IrCoGe2 (#225), (110) facet, 8.5 Å slab by SCAN+rVV10 (remark: doubtful: it includes the strain energy of another functional's geometry) => specific surface energy 1.1 J m⁻²
ordered Sr3.5Ca0.5NiS6 (#155) by DFT-LDA (remark: doubtful: it includes the strain energy of another functional's geometry) => formation energy per atom -1.8 eV per atom
CsTlTe (P3m1) by GGA-PBEsol => softest optical mode frequency at q = 0 (negative if unstable) 57.02 cm-1
In2Ga2SSe3 (P1), neutral Se vacancy (site 4 of 6), 32-atom cell, from the pure elements by r²SCAN+D3(BJ) => energy of formation 2.7 eV
ordered Ba1.5Ca0.5LaN2 (#6) by r²SCAN+D3(BJ) => mean interatomic distance between calcium and its 3 nearest neighbouring atoms 2.470 angstrom, mean interatomic distance between barium and its 3 nearest neighbouring atoms 2.686 angstrom
SbTeCl (#156), two-dimensional crystal, 1-layer by LDA+SOC (remark: doubtful) => E_vac − E_CBM 5.6 eV
Sc2AsS (#166), (11-20) facet, 13.1 Å slab by HSE => computed Eg 0.0 eV
Cu2ZnSiS4 (Pmn21) by HSE => formation energy per atom -0.7 eV per atom
A15 V3Sb, Ga_Sb, 1 out of 8 by PET-OMat-S (machine-learned potential) => substitution energy E_sub 0.1 eV
r-TiAl2, Cr_Al (next to 8 Al and 4 Ti), 1 out of 16 by r²SCAN+rVV10 => average DOS within approximately ±0.4 eV of the Fermi level 0.480 states/eV per atom
ordered BiSbS1.5Te1.5 (#6), two-dimensional crystal, 2 monolayers by TASK (remark: doubtful) => VBM depth below vacuum 5.3 eV
MgY2CoC (P4/mmm) by r²SCAN => length of lattice vector a 5.083 angstrom, c-axis length 3.650 angstrom
VCo4Ga3 (#139), (100) facet, 10.0 Å slab by GGA-PBEsol => work function Φ 4.9 eV
ZrTaNbN (P4mm) by SevenNet-l3i5 (machine-learned potential) => volume 16 Å^3/atom
HfNb2Te6 (#12), two-dimensional crystal, 2 monolayers by DFT-LDA => average DOS within approximately ±0.2 eV of the Fermi level 0.669 states/eV per atom
AgBrCl (P21/m), sheet, 1 layer by r²SCAN+D3(BJ) => computed Eg 0.0 eV
ordered Cd0.125Zn0.875O (#156), V_O (q = 0) (site 5 of 8), supercell of 64 atoms by r²SCAN => mean outward displacement of first-shell atoms from the defect site -0.172 angstrom, maximum displacement of a host atom from its unrelaxed position 0.323 angstrom
BaRu2AsP (#107), Pb_As, 1 out of 5 by GGA-PBEsol => average DOS within approximately ±0.4 eV of the Fermi level 0.404 states/eV per atom
VHfTaC3 (#156), v_V (q = 0) (site 1 of 2), 48-atom cell, μi = μi(pure element) by GGA-PBEsol => energy of formation 5.9 eV
SrBi2O4 (#12) by DD-r²SCANH => computed maximum gap around the Fermi energy 4.539 eV, computed HOMO-LUMO gap 4.539 eV
CrAlSe3 (#11) by r²SCAN+rVV10 => formation energy per atom -0.9 eV per atom
delafossite CuInO2 (#166), As_O, 1 out of 14 by B3PW91 => computed maximum gap around the Fermi energy 1.040 eV, computed HOMO-LUMO gap 0.000 eV, net magnetic moment of the simulation cell (spin only) 1 Bohr magnetons, maximum site-projected spin moment 0.230 Bohr magnetons
Ag2GeS3 (Cc), (010) surface, 18.1 Å film by HSEsol => VBM depth below vacuum 6.5 eV
ordered Ta0.5Nb0.5WCo6 (#42) by GGA-PBEsol => density 12.25 g/cm3, average nearest-neighbor distance ⟨dNN⟩ 2.477 angstrom, length of lattice vector a 8.107 angstrom, b-axis length 10.16 angstrom, c-axis length 8.878 angstrom, mean interatomic distance between tantalum and its 12 nearest neighbouring atoms 2.553 angstrom